Q: What does RPBE//r2SCAN+rVV10 give for the ligand transfer F* + SiCl2(CH3)2 → Cl* + SiFCl(CH3)2, which hands Cl to the added Al atom (originally bonded to 5 F) on α-AlF₃(01-12) with one extra AlF₃ formula unit (periodic surface cell, 1.92 nm² in area) (remark: r2SCAN+rVV10 missed its lab check on barriers; the barrier may be largely the molecule's release from another site)?
A: The reaction barrier with respect to the adsorbed reactant is 1.05 eV, the ΔETS (relative to the separated reactants) is 1.29 eV, the reverse reaction barrier with the products still adsorbed is 1.68 eV and the effective barrier including desorption, defined as the largest rise from any state to a later state is 1.29 eV.

Task: estimate the harmonic transition-state theory on RPBE//rev-vdW-DF2 result for *SiHBr₃ → *SiBr₃ + *H over Mo(321) (remark: it probably has a faster way to split; only an estimate, as no saddle converged; a reactant or product has no intact minimum).
Answer: log10(k_rev/s⁻¹) at 300 °C, per site at unit coverages -0.1

Task: estimate the RPBE ΔSCF on r2SCAN+rVV10 geometries result for a Si atom (in C6H18N3Si; bonded to 3 N, and to Ru of the surface) of reacted SiH(NMe2)3 (split into C6H18N3Si (on Ru) and H (on Ru)) on Ru(0001) (clean surface) (coverage 0.99 × 10¹⁴ cm⁻²) (remark: its lab check passed, but had no case like this; other products may be lower).
Answer: Si 2p3/2 XPS peak position on a Fermi-referenced binding-energy scale calibrated with one measured line 100.69 eV

Q: What does r2SCAN with HSE06 band edges + a polaron self-interaction correction give for O-site F (F_O) in B-Ta₂O₅ (8f Wyckoff site, 2 Ta neighbours, mean distance 1.92 Å) (remark: the host's gap is unsure; this method missed its lab check)?
A: The transition level ε(+/0) measured from the VBM is 4.26 eV and the transition level ε(+/0) measured down from the CBM is 0.48 eV.

Task: estimate the CCSD(T)//PBE0-D3(BJ) result for the gas-phase reaction SnCl(OiPr)3 → SnCl(OiPr)2 + OiPr (remark: not checked against measurements).
Answer: enthalpy of bond dissociation at 298 K 332.8 kJ mol⁻¹

Q: What does RPBE + Boltzmann transport give for Pb (space group Fm-3m) (remark: the lattice has imaginary phonons at 295 K in one or more functionals)?
A: The electron mean free path at 295 K, ρλ/ρph is 5.54 nm and the current-weighted electron mean free path at 295 K is 6.23 nm.

Task: estimate the PW6B95-D3(BJ)//ωB97X-D3(BJ) result for the bimolecular oxidative-addition reaction between Ru(CO)₃(g) and H₂(g) producing RuH₂(CO)₃(g) (remark: the same calculation in ωB97M-V missed its lab check on activation energies).
Answer: enthalpy change at 298 K from the separated reactants to the singlet activated complex of step 2 of 2 -67.5 kJ mol⁻¹

Q: What does rev-vdW-DF2//r2SCAN+rVV10 give for the reaction SiH2* → SiH* + H* (decomposition of an adsorbed fragment; the group's H moves to a surface Si atom that is bonded to its site) bridging neighbouring atoms of two dimers in one row (Si and Si) on otherwise clean Si(001)-2×1 with an in-plane strain of −1.5% (slab model with a 2.29 nm² lateral cell) (remark: not checked against measurements; a state with two lone dangling bonds may have a lower, spin-polarized form; its electronic state is in doubt)?
A: The net energy change on reaction, ΔE is 0.13 eV.

Q: What does rev-vdW-DF2 on r2SCAN+rVV10 geometries give for Au adatom on freestanding h-BN (monolayer) with a four-atom pore, made by removing one N and its three neighbours, with all 6 rim atoms replaced by O (remark: the same calculation in r2SCAN+rVV10 missed its lab check)?
A: The transition-state energy for penetration relative to the free atom is 0.90 eV and the energy at the top of the pass-through path measured from the adatom state on the pristine monolayer is 1.27 eV.

Task: estimate the r2SCAN meta-GGA result for Ti-site Al (Al_Ti) in rutile TiO₂ (space group P4₂/mnm) (charge -1, atom: O with 1 Al at 1.91 Å and 2 Ti at 1.92 to 1.94 Å, 1.9 Å from the defect).
Answer: net Bader charge on O in the ground state -1.28 e and shift in the QTAIM atomic charge of O from its value in the defect-free crystal -0.11 e

Q: What does r2SCAN meta-GGA give for Ni at the Σ7 [-111] symmetric tilt boundary with a (321) boundary plane in bcc W (areal solute density 1/0.94 nm⁻²) (remark: this method missed its lab check)?
A: The min E_seg vs. substitutional solute in bulk W (E_seg < 0: segregation favored) is -1.43 eV.

Task: estimate the ωB97X-D3(BJ) result for gaseous Ti(MeCp)I3⁺ (doublet, rearranged, cation of: triiodo(methylcyclopentadienyl)titanium).
Answer: shortest Ti–C distance 2.277 Å and shortest Ti–I distance 2.483 Å

Task: estimate the HSE06 ΔSCF on r2SCAN+rVV10 geometries result for a C atom (in C4F6; bonded to F and 2 C, and to Si of the surface) of reacted hexafluorobutadiene (turned into C5H3F6 (with CH3 from the slab, on Si)) on α-cristobalite SiO2(101) with 2.4 OSiMe3 and 2.4 OH per nm² (coverage 0.61 per nm²) (remark: its lab check passed, but had no case like this; one of several forms of this termination; other products may be lower).
Answer: C 1s binding energy (referenced to the vacuum level of the adsorbate-free surface, calibrated to one measured line) 292.19 eV

Task: estimate the DFT (PBEsol) result for HfO₂ in the tetragonal P42/nmc structure with Sc replacing 6.25% of the cations, charge-balanced by vacancies on 1.56% of the O sites (coherent with the (111) plane of the polar phase at -2% biaxial strain, in its own most stable orientation, one SQS supercell (Hf₃₀Sc₂O₆₃)) (remark: not checked against measurements; the tetragonal cell is distorted, and is tetragonal only on average).
Answer: pseudocubic short-axis length 5.059 Å, intermediate-length cell edge in the pseudocubic setting 5.063 Å and longest pseudocubic lattice parameter 5.180 Å

Task: estimate the binary-encounter-Bethe (BEB) theory on Hartree-Fock orbitals with an ωB97M-V threshold result for gaseous B(NMe2) (name: (dimethylamido)boron) (remark: not checked against measurements).
Answer: maximum total electron-impact ionization cross section 9.39 Å² and electron energy at the peak of the ionisation cross section 74 eV

Q: What does PBEsol on HSE06 geometries give for a Si–vacancy defect pair (Si_N–V_N) in beta-Si₃N₄ (charge -3, spin 1/2, on the N site with 3 Si at a mean 1.74 Å and the N site with 3 Si at a mean 1.74 Å, about C1 symmetry, nucleus: Si with 4 N at 1.71 to 1.75 Å, 3.23 Å from the atom with the most spin) (remark: the isotropic part lacks core polarization)?
A: The isotropic hyperfine constant a(²⁹Si) is -54.8 MHz and the anisotropic ²⁹Si hyperfine constant b (A∥ = a + 2b) is -2.63 MHz.